{"compound": "CaAu8Bi3", "space_group": "R3m", "method": "r2SCAN", "maximum ρλ over the transport axes [×10⁻¹⁶ Ω m²]": 38.4}
{"compound": "InPF6", "space_group": "R-3m, No. 166", "method": "r2SCAN", "modulus of rigidity [GPa]": 6.4, "modulus of elasticity in tension [GPa]": 17.1, "Poisson's ratio σ": 0.34, "density ρ [g cm⁻³]": 3.59, "bulk modulus under hydrostatic loading [GPa]": 17.5, "universal elastic anisotropy (AU)": 1.5}
{"compound": "Pd4Au4In", "space_group": "I4/mmm", "method": "r2SCAN", "Bader volume averaged over Pd sites [Å³]": 15.9, "Bader volume averaged over Au sites [Å³]": 17.7, "Bader volume averaged over In sites [Å³]": 14.2}
{"compound": "CuAg7Zn4", "space_group": "P-1, No. 2", "method": "r2SCAN", "Fermi-level DOS projected onto Cu 3d orbitals (per eV per Cu atom)": 0.074, "Fermi-level DOS projected onto Ag 4d orbitals (per eV per Ag atom)": 0.037, "Fermi-level DOS projected onto Zn 3d orbitals (per eV per Zn atom)": 0.005}
{"compound": "K6MgH8", "space_group": "Fm-3m, No. 225", "method": "r2SCAN", "conduction-band effective mass [mₑ]": 0.70}
{"compound": "BaSr3Mg8", "space_group": "R3m", "method": "r2SCAN", "maximum ρλ over the transport axes [×10⁻¹⁶ Ω m²]": 20.7}
{"compound": "Er3NiSi3", "space_group": "C2/m", "method": "r2SCAN", "bare conduction-electron plasma energy Ep [eV]": 2.41, "minimum principal-axis bare plasma energy ħω_p,min [eV]": 2.13, "lowest-energy plasmon [eV]": 16.10, "solar absorptance at zero transmittance [%]": 51, "visible light transmittance of a 10 nm film [%]": 30, "hyperbolic spectral bandwidth Δ(ħω) [eV]": 0.00}
{"compound": "Hf4SnSiC2", "space_group": "P-6m2, No. 187", "method": "r2SCAN", "CIE 1976 lightness": 74, "CIELAB red-green coordinate a*": 2, "b*": -1, "CIELAB chroma C*": 2}
{"compound": "Sm3NpN4", "space_group": "P2/c, No. 13", "method": "r2SCAN", "density of states at the Fermi energy [per eV per atom]": 0.28}
{"compound": "LaIrIn", "space_group": "P-62m, No. 189", "method": "r2SCAN", "density of states at the Fermi energy [per eV per atom]": 0.85}
{"compound": "Sr2LaAg2", "space_group": "P4/mbm, No. 127", "method": "r2SCAN", "bulk modulus B0 [GPa]": 32}
{"compound": "Zr5BBi3", "space_group": "P63/mcm", "method": "r2SCAN", "mean Bader charge on zirconium atoms [e]": 1.21, "mean Bader charge on boron atoms [e]": -1.82, "mean Bader charge on bismuth atoms [e]": -1.42}